Relaxed structures from a DFT study of SiCl2 adsorbed on Rh(100)

They can include metastable forms and reference structures, such as a clean host or a free molecule. Learned potentials proposed many of the starting structures, and made any amorphous part.

A slab (Cl2Rh80Si), relaxed in rev-vdW-DF2 with the first 48 atoms held:
83
Lattice="10.7803 0 0 0 10.7803 0 0 0 25" pbc="T T F"
Rh 0 0 6
Rh 2.695 0 6
Rh 5.39 0 6
Rh 8.085 0 6
Rh 0 2.695 6
Rh 2.695 2.695 6
Rh 5.39 2.695 6
Rh 8.085 2.695 6
Rh 0 5.39 6
Rh 2.695 5.39 6
Rh 5.39 5.39 6
Rh 8.085 5.39 6
Rh 0 8.085 6
Rh 2.695 8.085 6
Rh 5.39 8.085 6
Rh 8.085 8.085 6
Rh 1.347 1.347 7.906
Rh 4.043 1.347 7.906
Rh 6.738 1.347 7.906
Rh 9.433 1.347 7.906
Rh 1.347 4.043 7.906
Rh 4.043 4.043 7.906
Rh 6.738 4.043 7.906
Rh 9.433 4.043 7.906
Rh 1.347 6.738 7.906
Rh 4.043 6.738 7.906
Rh 6.738 6.738 7.906
Rh 9.433 6.738 7.906
Rh 1.347 9.433 7.906
Rh 4.043 9.433 7.906
Rh 6.738 9.433 7.906
Rh 9.433 9.433 7.906
Rh 0 0 9.811
Rh 2.695 0 9.811
Rh 5.39 0 9.811
Rh 8.085 0 9.811
Rh 0 2.695 9.811
Rh 2.695 2.695 9.811
Rh 5.39 2.695 9.811
Rh 8.085 2.695 9.811
Rh 0 5.39 9.811
Rh 2.695 5.39 9.811
Rh 5.39 5.39 9.811
Rh 8.085 5.39 9.811
Rh 0 8.085 9.811
Rh 2.695 8.085 9.811
Rh 5.39 8.085 9.811
Rh 8.085 8.085 9.811
Rh 4.039 1.346 11.729
Rh 9.434 1.342 11.729
Rh 6.747 1.357 11.739
Rh 1.353 4.043 11.735
Rh 4.05 4.036 11.71
Rh 6.732 4.043 11.729
Rh 9.427 4.037 11.722
Rh 4.045 6.741 11.731
Rh 6.749 6.727 11.75
Rh 9.434 6.743 11.735
Rh 1.351 9.435 11.731
Rh 4.053 9.443 11.71
Rh 6.737 9.429 11.729
Rh 9.426 9.44 11.71
Rh 1.337 1.359 11.75
Rh 1.337 6.727 11.763
Rh 2.705 0.006 13.555
Rh 0.029 2.655 13.584
Rh 2.717 2.693 13.556
Rh 5.368 2.695 13.552
Rh 8.046 2.655 13.581
Rh 0.01 5.4 13.648
Rh 2.735 5.378 13.604
Rh 5.377 5.386 13.552
Rh 8.045 5.419 13.582
Rh 2.73 8.12 13.599
Rh 5.396 8.095 13.555
Rh 8.084 8.107 13.556
Rh 10.768 8.125 13.605
Rh 5.387 10.777 13.553
Rh 8.085 10.758 13.552
Rh 10.777 10.767 13.552
Si 1.384 6.774 14.993
Cl 9.382 3.987 15.178
Cl 1.352 6.74 17.058

A slab (Cl2Rh80Si), relaxed in rev-vdW-DF2 with the first 48 atoms held:
83
Lattice="10.7803 0 0 0 10.7803 0 0 0 25" pbc="T T F"
Rh 0 0 6
Rh 2.695 0 6
Rh 5.39 0 6
Rh 8.085 0 6
Rh 0 2.695 6
Rh 2.695 2.695 6
Rh 5.39 2.695 6
Rh 8.085 2.695 6
Rh 0 5.39 6
Rh 2.695 5.39 6
Rh 5.39 5.39 6
Rh 8.085 5.39 6
Rh 0 8.085 6
Rh 2.695 8.085 6
Rh 5.39 8.085 6
Rh 8.085 8.085 6
Rh 1.347 1.347 7.906
Rh 4.043 1.347 7.906
Rh 6.738 1.347 7.906
Rh 9.433 1.347 7.906
Rh 1.347 4.043 7.906
Rh 4.043 4.043 7.906
Rh 6.738 4.043 7.906
Rh 9.433 4.043 7.906
Rh 1.347 6.738 7.906
Rh 4.043 6.738 7.906
Rh 6.738 6.738 7.906
Rh 9.433 6.738 7.906
Rh 1.347 9.433 7.906
Rh 4.043 9.433 7.906
Rh 6.738 9.433 7.906
Rh 9.433 9.433 7.906
Rh 0 0 9.811
Rh 2.695 0 9.811
Rh 5.39 0 9.811
Rh 8.085 0 9.811
Rh 0 2.695 9.811
Rh 2.695 2.695 9.811
Rh 5.39 2.695 9.811
Rh 8.085 2.695 9.811
Rh 0 5.39 9.811
Rh 2.695 5.39 9.811
Rh 5.39 5.39 9.811
Rh 8.085 5.39 9.811
Rh 0 8.085 9.811
Rh 2.695 8.085 9.811
Rh 5.39 8.085 9.811
Rh 8.085 8.085 9.811
Rh 1.342 1.342 11.722
Rh 4.048 1.349 11.735
Rh 6.745 1.341 11.71
Rh 9.427 1.349 11.729
Rh 1.348 4.048 11.735
Rh 6.74 4.046 11.732
Rh 9.445 4.032 11.75
Rh 1.341 6.745 11.71
Rh 4.046 6.74 11.732
Rh 6.748 6.748 11.71
Rh 9.432 6.734 11.729
Rh 1.349 9.427 11.729
Rh 6.734 9.431 11.729
Rh 9.443 9.442 11.739
Rh 4.032 4.032 11.763
Rh 4.032 9.444 11.75
Rh 8.063 0 13.552
Rh 2.705 2.704 13.647
Rh 5.431 2.683 13.604
Rh 8.072 2.691 13.552
Rh 10.742 2.723 13.583
Rh 2.683 5.43 13.605
Rh 5.425 5.425 13.599
Rh 8.091 5.4 13.555
Rh 10.779 5.412 13.556
Rh 0 8.062 13.552
Rh 2.691 8.072 13.552
Rh 5.4 8.091 13.555
Rh 8.082 8.082 13.553
Rh 2.724 10.741 13.584
Rh 10.741 10.74 13.581
Rh 5.412 10.779 13.556
Si 4.08 4.079 14.992
Cl 1.293 1.298 15.18
Cl 4.047 4.042 17.057

A slab (Cl2Rh80Si), relaxed in rev-vdW-DF2 with the first 48 atoms held:
83
Lattice="10.7803 0 0 0 10.7803 0 0 0 25" pbc="T T F"
Rh 0 0 6
Rh 2.695 0 6
Rh 5.39 0 6
Rh 8.085 0 6
Rh 0 2.695 6
Rh 2.695 2.695 6
Rh 5.39 2.695 6
Rh 8.085 2.695 6
Rh 0 5.39 6
Rh 2.695 5.39 6
Rh 5.39 5.39 6
Rh 8.085 5.39 6
Rh 0 8.085 6
Rh 2.695 8.085 6
Rh 5.39 8.085 6
Rh 8.085 8.085 6
Rh 1.347 1.347 7.906
Rh 4.043 1.347 7.906
Rh 6.738 1.347 7.906
Rh 9.433 1.347 7.906
Rh 1.347 4.043 7.906
Rh 4.043 4.043 7.906
Rh 6.738 4.043 7.906
Rh 9.433 4.043 7.906
Rh 1.347 6.738 7.906
Rh 4.043 6.738 7.906
Rh 6.738 6.738 7.906
Rh 9.433 6.738 7.906
Rh 1.347 9.433 7.906
Rh 4.043 9.433 7.906
Rh 6.738 9.433 7.906
Rh 9.433 9.433 7.906
Rh 0 0 9.811
Rh 2.695 0 9.811
Rh 5.39 0 9.811
Rh 8.085 0 9.811
Rh 0 2.695 9.811
Rh 2.695 2.695 9.811
Rh 5.39 2.695 9.811
Rh 8.085 2.695 9.811
Rh 0 5.39 9.811
Rh 2.695 5.39 9.811
Rh 5.39 5.39 9.811
Rh 8.085 5.39 9.811
Rh 0 8.085 9.811
Rh 2.695 8.085 9.811
Rh 5.39 8.085 9.811
Rh 8.085 8.085 9.811
Rh 1.349 1.348 11.727
Rh 4.044 1.348 11.725
Rh 6.734 1.348 11.72
Rh 9.429 1.348 11.719
Rh 1.347 4.048 11.745
Rh 4.049 4.037 11.715
Rh 6.735 4.044 11.726
Rh 9.429 4.044 11.716
Rh 4.043 6.738 11.732
Rh 6.748 6.738 11.728
Rh 1.347 9.428 11.745
Rh 4.049 9.439 11.715
Rh 6.735 9.432 11.726
Rh 9.429 9.431 11.716
Rh 1.337 6.738 11.773
Rh 9.454 6.737 11.768
Rh 8.081 0.004 13.549
Rh 10.774 0.025 13.537
Rh 8.081 2.692 13.549
Rh 10.774 2.671 13.537
Rh 5.4 5.383 13.55
Rh 8.062 5.382 13.549
Rh 5.4 8.092 13.549
Rh 8.062 8.093 13.549
Rh 2.702 0.009 13.552
Rh 5.389 0.002 13.551
Rh 2.702 2.686 13.552
Rh 5.389 2.693 13.552
Rh 2.747 5.367 13.607
Rh 2.747 8.109 13.606
Rh 10.708 5.308 13.7
Rh 10.709 8.168 13.7
Si 1.366 6.738 14.968
Cl 0.357 5.117 16.16
Cl 0.358 8.366 16.155

A slab (Cl2Rh80Si), relaxed in rev-vdW-DF2 with the first 48 atoms held:
83
Lattice="10.7803 0 0 0 10.7803 0 0 0 25" pbc="T T F"
Rh 0 0 6
Rh 2.695 0 6
Rh 5.39 0 6
Rh 8.085 0 6
Rh 0 2.695 6
Rh 2.695 2.695 6
Rh 5.39 2.695 6
Rh 8.085 2.695 6
Rh 0 5.39 6
Rh 2.695 5.39 6
Rh 5.39 5.39 6
Rh 8.085 5.39 6
Rh 0 8.085 6
Rh 2.695 8.085 6
Rh 5.39 8.085 6
Rh 8.085 8.085 6
Rh 1.347 1.347 7.906
Rh 4.043 1.347 7.906
Rh 6.738 1.347 7.906
Rh 9.433 1.347 7.906
Rh 1.347 4.043 7.906
Rh 4.043 4.043 7.906
Rh 6.738 4.043 7.906
Rh 9.433 4.043 7.906
Rh 1.347 6.738 7.906
Rh 4.043 6.738 7.906
Rh 6.738 6.738 7.906
Rh 9.433 6.738 7.906
Rh 1.347 9.433 7.906
Rh 4.043 9.433 7.906
Rh 6.738 9.433 7.906
Rh 9.433 9.433 7.906
Rh 0 0 9.811
Rh 2.695 0 9.811
Rh 5.39 0 9.811
Rh 8.085 0 9.811
Rh 0 2.695 9.811
Rh 2.695 2.695 9.811
Rh 5.39 2.695 9.811
Rh 8.085 2.695 9.811
Rh 0 5.39 9.811
Rh 2.695 5.39 9.811
Rh 5.39 5.39 9.811
Rh 8.085 5.39 9.811
Rh 0 8.085 9.811
Rh 2.695 8.085 9.811
Rh 5.39 8.085 9.811
Rh 8.085 8.085 9.811
Rh 1.348 1.343 11.734
Rh 4.033 1.353 11.72
Rh 6.738 1.35 11.738
Rh 9.442 1.353 11.72
Rh 1.348 4.04 11.726
Rh 4.043 4.04 11.73
Rh 6.738 4.038 11.733
Rh 9.433 4.04 11.73
Rh 1.348 6.735 11.724
Rh 4.049 6.741 11.734
Rh 6.738 6.737 11.748
Rh 9.427 6.741 11.734
Rh 1.348 9.435 11.73
Rh 4.047 9.421 11.738
Rh 9.428 9.421 11.738
Rh 6.738 9.424 11.756
Rh 5.384 5.371 13.549
Rh 8.092 5.371 13.549
Rh 0.006 0.003 13.556
Rh 2.689 0.003 13.556
Rh 5.353 0.01 13.604
Rh 8.123 0.01 13.603
Rh 0.003 2.695 13.554
Rh 2.692 2.695 13.554
Rh 5.382 2.697 13.557
Rh 8.094 2.697 13.557
Rh 0.003 5.388 13.554
Rh 2.692 5.388 13.554
Rh 0.024 8.081 13.553
Rh 2.671 8.081 13.553
Rh 5.322 8.069 13.623
Rh 8.153 8.069 13.623
Si 6.739 10.292 15.344
Cl 6.737 8.04 15.716
Cl 6.745 0.169 17.299

A slab (Cl2Rh80Si), relaxed in rev-vdW-DF2 with the first 48 atoms held:
83
Lattice="10.7803 0 0 0 10.7803 0 0 0 25" pbc="T T F"
Rh 0 0 6
Rh 2.695 0 6
Rh 5.39 0 6
Rh 8.085 0 6
Rh 0 2.695 6
Rh 2.695 2.695 6
Rh 5.39 2.695 6
Rh 8.085 2.695 6
Rh 0 5.39 6
Rh 2.695 5.39 6
Rh 5.39 5.39 6
Rh 8.085 5.39 6
Rh 0 8.085 6
Rh 2.695 8.085 6
Rh 5.39 8.085 6
Rh 8.085 8.085 6
Rh 1.347 1.347 7.906
Rh 4.043 1.347 7.906
Rh 6.738 1.347 7.906
Rh 9.433 1.347 7.906
Rh 1.347 4.043 7.906
Rh 4.043 4.043 7.906
Rh 6.738 4.043 7.906
Rh 9.433 4.043 7.906
Rh 1.347 6.738 7.906
Rh 4.043 6.738 7.906
Rh 6.738 6.738 7.906
Rh 9.433 6.738 7.906
Rh 1.347 9.433 7.906
Rh 4.043 9.433 7.906
Rh 6.738 9.433 7.906
Rh 9.433 9.433 7.906
Rh 0 0 9.811
Rh 2.695 0 9.811
Rh 5.39 0 9.811
Rh 8.085 0 9.811
Rh 0 2.695 9.811
Rh 2.695 2.695 9.811
Rh 5.39 2.695 9.811
Rh 8.085 2.695 9.811
Rh 0 5.39 9.811
Rh 2.695 5.39 9.811
Rh 5.39 5.39 9.811
Rh 8.085 5.39 9.811
Rh 0 8.085 9.811
Rh 2.695 8.085 9.811
Rh 5.39 8.085 9.811
Rh 8.085 8.085 9.811
Rh 1.349 1.347 11.731
Rh 4.038 1.347 11.734
Rh 6.735 1.348 11.726
Rh 9.43 1.347 11.725
Rh 1.336 4.047 11.738
Rh 4.048 4.033 11.72
Rh 6.735 4.043 11.73
Rh 9.436 4.049 11.734
Rh 4.046 6.738 11.738
Rh 6.733 6.738 11.733
Rh 9.432 6.738 11.747
Rh 1.336 9.428 11.738
Rh 4.048 9.442 11.72
Rh 6.735 9.433 11.73
Rh 9.436 9.427 11.734
Rh 1.339 6.738 11.755
Rh 8.067 5.384 13.548
Rh 8.067 8.091 13.548
Rh 2.698 0.006 13.556
Rh 5.39 0.003 13.554
Rh 8.084 0.003 13.554
Rh 10.776 0.023 13.553
Rh 2.698 2.689 13.556
Rh 5.39 2.692 13.554
Rh 8.084 2.692 13.554
Rh 10.776 2.672 13.553
Rh 10.764 5.324 13.623
Rh 2.704 5.353 13.603
Rh 5.392 5.382 13.557
Rh 2.704 8.122 13.603
Rh 5.392 8.094 13.557
Rh 10.764 8.152 13.623
Si 2.203 6.738 15.343
Cl 10.733 6.737 15.716
Cl 2.865 6.737 17.297
